Computed values

DD-PBE0 on HSE06 geometries gives the complex formed by a vacancy on the Si sublattice and substitutional O on the C site in 4H-silicon carbide (4H polytype, charge 0, spin 1, on the hexagonal site of C and the quasi-cubic site of Si, about Cs symmetry, nucleus: C with 3 Si at 1.82 to 1.83 Å, 3.3 Å from the atom with the most spin) an isotropic HFCC for ¹³C of 61.8 MHz, a ¹³C anisotropic hyperfine parameter b (A∥ = a + 2b) of 18.5 MHz and a local spin population from Voronoi analysis of 0.427 electrons.